## amorphous InGaZnO4 of low density (5.24 g/cm³), O atom (bonded to 2 In and 1 Zn; 2.87 Å from the defect) at an O vacancy holding two H (charge +2; as one H on metal and a hydroxyl; the missing O was bonded to 2 Ga and 1 Zn; nearest metals Ga at 1.8 Å, Zn at 2.0 Å, Ga at 2.7 Å, Zn at 3.1 Å and Zn at 3.6 Å)
DFT (r2SCAN) results
remark: not checked against measurements; a learned potential made the glass; without the cell's charged background, about 0.2 eV higher per unit of positive charge; with the core hole its sign may differ
initial-state O 1s core-level binding energy shift relative to the O average in the defect-free film: -0.62 eV
initial-state contribution to the O 1s binding energy shift, referenced to the same atom with no defect present: 0.23 eV

## lone silver adatom on monolayer WSe2, unreacted with the surface
rev-vdW-DF2 results
remark: the same calculation in r2SCAN+rVV10 missed its lab check
adsorption energy relative to the isolated gas-phase atom (positive = exothermic): 0.59 eV

## P21/c-phase Hf0.5Zr0.5O2 with 3.12% of the cation sites taken by Ga and 1.56% of the anion sites taken by F, stress-free, Zr16Hf15GaO63F SQS supercell, one configuration
DFT (LDA) results
remark: not checked against measurements
shortest axis of the pseudocubic unit cell: 5.066 Å
intermediate edge length of the pseudocubic cell: 5.150 Å
pseudocubic long-axis length: 5.236 Å

## clean W(110) surface, bis(ethylcyclopentadienyl)ruthenium adsorbed on a full inhibitor layer of butanethiol (bound by BuSH → C4H9* + S* + ½ H2; 2.7 per nm²), less one molecule per cell,, cell footprint 1.48 nm², gas pressure set to 10 Pa
transition-state theory on optB88-vdW//r2SCAN+rVV10 results
remark: not checked against measurements; with estimated vibrations
base-10 logarithm of the equilibrium fractional coverage of the intact adsorbate at 250 °C, without reactions: 0.0

## tetragonal polymorph of Hf0.5Zr0.5O2 (P42/nmc) with 12.5% of its cation sites taken by Ga and 12.5% by Ta, stress-free, Hf12Zr12Ga4Ta4O64 SQS supercell, one configuration
DFT (r2SCAN) results
remark: not checked against measurements; the tetragonal cell has distorted in this method
shortest axis of the pseudocubic unit cell: 5.030 Å
intermediate edge length of the pseudocubic cell: 5.037 Å
pseudocubic long-axis length: 5.305 Å

## one H sitting in an O vacancy of amorphous Ga-Zn oxide having Ga:Zn = 1:5, q = -1, d(H–Ga) = 1.62 Å, d(H–Zn) = 1.90 Å, d_min(H···O) = 2.78 Å
DFT (r2SCAN) results
remark: a learned potential made the glass; this method's wavenumbers just missed their lab check
highest-frequency H vibrational mode (harmonic): 1693 cm^-1
Bader charge of H: -0.45 e

## hydroxylated m-ZrO2(-111) with 4.5 bridging OH/nm², reaction HfCp2Cl2 → Hf(C5H5)2Cl* + Cl* (HfCp2Cl2 = dichlorobis(cyclopentadienyl)hafnium), surface cell area 1.33 nm²
HSE06-D3(BJ)//r2SCAN+rVV10 results
remark: not checked against measurements
annealed-surface reaction energy, separated reactants to adsorbed products: -2.29 eV

## Si, Au_{Si}-F_{i} associate, charge +1, spin 1/2, about Cs symmetry, nucleus: Si with 4 Si at 2.35 to 2.36 Å, 3.69 Å from the atom with the most spin, mean of 2 alike
DD-PBE0 on HSE06 geometries results
Voronoi atomic spin population ρ: 0.022 electrons

## reaction Ta(CH3O)5(g) + 2 SiH3N(CH3)2(g) → TaSi2(s) + 2 CH3NCH2(g) + 5 CO(g) + 23/2 H2(g)
RPBE//rev-vdW-DF2 results
remark: this method missed its lab check, putting depositions too far uphill
reaction energy from total electronic energies: 11.36 eV
reaction free energy at 200 °C with each gas at 1 bar: -0.38 eV
reaction free energy at 300 °C with each gas at 1 bar: -2.34 eV
reaction free energy at 400 °C with each gas at 1 bar: -4.31 eV

## F adatom on H-terminated Ge(111) (one H per top-layer Ge atom), coverage 0.80 per nm², reacted: HF (with H from the surface, unbound)
rev-vdW-DF2//r2SCAN+rVV10 results
remark: not checked against measurements; other products may be lower
energy of reactive adsorption from the gas phase, negative for exothermic adsorption: -3.29 eV

## SiC (P63mc), Si knock-on, single 67.5 eV recoil event, 4H structure, one of the nonequivalent lattice sites, 4-fold coordinated by C, 192-atom simulation cell, T = 0 K, initial velocity along [0.71 0.07 -0.78 1] at 22° to a nearest-neighbor direction, aimed 0.7 Å wide of the C atom 1.8 Å ahead
DFT (r2SCAN) results
remark: not checked against measurements; run without spin, though a magnetic state lies lower
stored defect energy after relaxation: 24.60 eV

## Mo/Mo(1 ML)/Ta(110) with the overlayer pseudomorphic, single adatom
transition-state theory on RPBE with r2SCAN+rVV10's prefactor results
remark: not checked against measurements; the added element's arrangement is assumed; the prefactor is assumed, and may be tenfold off
per-path rate constant for adatom exchange with a surface atom at 25 °C: 2.6e-10 s⁻¹
per-path rate constant for adatom exchange with a surface atom at 100 °C: 6.1e-06 s⁻¹
per-path rate constant for adatom exchange with a surface atom at 250 °C: 0.59 s⁻¹
per-path rate constant for adatom exchange with a surface atom at 400 °C: 340 s⁻¹

## InNi2Sc (Fm-3m)
TASK results
remark: not checked against measurements
ballistic-limit conductance per cross-sectional area, current crossing the (001) plane: 0.735 ×10¹⁵ S/m²
ballistic-limit conductance per cross-sectional area, current crossing the (110) plane: 0.817 ×10¹⁵ S/m²
ballistic-limit conductance per cross-sectional area, current crossing the (111) plane: 0.875 ×10¹⁵ S/m²
mean ballistic G/A, averaged over all planes: 0.814 ×10¹⁵ S/m²

## In2Mg5 (Ibam), r²SCAN meta-GGA geometry, axes labelled b, a, c from longest to shortest
LAK + Boltzmann transport with a constant mean free path results
remark: the same calculation in r2SCAN missed its lab check
apparent carrier conc. n_Hall at 295 K (from magnitude of avg. R_H): 37.4 ×10²² cm⁻³
carrier Hall mobility normalised to a mean free path of 1 nm at 295 K: 0.110 cm²/Vs

## fluorinated α-Al2O3(0001), with 5.1 terminal F and 5.1 bridging F per nm², recoil ejection of F from the surface, primary knock-on atom F in the topmost position, 1 F–Al bond to the slab, directed along the normal toward vacuum, 1.37 nm² cell, 0 K
HSE06 on r2SCAN geometries results
remark: not checked against measurements
single-point removal energy of neutral F with no geometry optimization: 6.80 eV

## breaking of the Si-O bond in a cluster model of SiO2, Si(OSiH3)2(OH)-OSiH3, by HF with H3O⁺ participation in the aqueous phase, associative mechanism, 3 additional explicit waters, preformed etchant complex at 1 mol/L
PBE0-D3(BJ)/SMD//B3LYP-D4 results
remark: this method missed its lab check
complexation free energy at 25 °C (reactant complex minus separated reactants): 21.0 kJ mol⁻¹
Gibbs free energy of the first transition state (Si-F bond formation and H transfer) relative to the separated reactants at 25 °C: 73.9 kJ mol⁻¹
relative free energy ΔG of the adduct IM1 at 25 °C (separated reactants taken as zero): 56.0 kJ mol⁻¹
relative Gibbs energy of TS2 (hydrogen transfer, 25 °C, separated reactants as zero): 56.0 kJ mol⁻¹
Gibbs free energy of the second intermediate (adduct) relative to the separated reactants at 25 °C: 46.0 kJ mol⁻¹
relative Gibbs energy of the post-reaction complex (25 °C, separated reactants as zero): 20.2 kJ mol⁻¹

## amorphous gallium-zinc oxide (5:1 Ga:Zn), O atom (bonded to 3 Ga at 1.86 to 1.93 Å) (the highest in coupling of 3 such), quenched structure 1, no defects
LAK on r2SCAN geometries results
remark: such values missed their lab check; a learned potential made the glass
¹⁷O quadrupolar coupling constant C_Q: 6.16 MHz

## pristine RuAl(110), surface Ru atom (bonded to 6 Al and 4 Ru, and to 3 C of the adsorbate; 0.1 Å above the adsorbate-free surface's top heavy atom) beside reacted hexafluorobutadiene (split into 3 × F (on Al and Ru) and C4F3 (on Al and Ru)), coverage 1.00 × 10¹⁴ cm⁻²
r2SCAN on r2SCAN+rVV10 geometries results
remark: other products may be lower
Bader atomic charge q(Ru) in the electronic ground state: -1.10 e
Bader charge on core-ionised Ru, counting the hole's positive charge: -1.10 e

## Si–N scission of a water-solvated silicon nitride cluster (SiF3-NHSi(OH)3) by HF in combination with the H3O⁺ cation, associative mechanism, 3 additional explicit waters, preformed etchant complex at 1 mol/L
LC-ωPBE-D3(BJ)/SMD//B3LYP-D4 results
remark: this method missed its lab check; the change with temperature is unreliable; ωB97M-V's Si-N barriers are far below those from measured etch rates
log10 of the pseudo-first-order Eyring rate constant per bond in s⁻¹ at 80 °C and 1 mol/L preassociated etchant: 4.9

## elementary step Mo(N(CH3)2)4* → Mo(CH3NCH2)(N(CH3)2)3* + H* on the O-covered Mo(110) surface (4.6 O atoms nm⁻²), supercell area of 1.75 nm²
rev-vdW-DF2 results
TS C···H distance (bond cleavage): 1.50 Å
abs(ν_imag) at the TS, rigid slab: 1075 cm^-1
q_Bader(ads) at the TS: -0.61 e
zero-point energy correction to the forward activation energy: -0.14 eV

## CF4 adsorbed on OH-terminated amorphous HfO2 (6.7 OH nm⁻²), 0.84 intact molecules per nm²
rev-vdW-DF2//r2SCAN+rVV10 results
remark: not checked against measurements; one small patch, and a learned potential made the glass
E_ad (negative values indicate attraction to the surface): -0.23 eV

## an isolated pair of neutral In and Pb atoms, lowest electronic state found, spin-unrestricted
scalar-relativistic r2SCAN results
S² expectation value at an internuclear distance of 2.6 Å: 3.76

## an adlayer of CHC on N-terminated ε-TaN(10-11), 1.12 nm² cell
rev-vdW-DF2 results
remark: not checked against measurements; at best metastable in rev-vdW-DF2
average formation energy per adsorbate at a coverage of 8.9 nm⁻², relative to gas-phase CH4 and H2: 3.37 eV
average formation energy per adsorbate at a coverage of 10.7 nm⁻², relative to gas-phase CH4 and H2: 3.57 eV

## reaction HCOOH* → HCO* + OH* on Ru(0001) precovered with 1.3 (EtCp) per nm², supercell area of 1.59 nm²
harmonic transition-state theory on rev-vdW-DF2 results
remark: this method missed its lab check on clean surfaces' barriers; any barrier to entering the layer is left out
log10 of the reactive sticking coefficient at 300 °C, neglecting site blocking by the layer: -0.1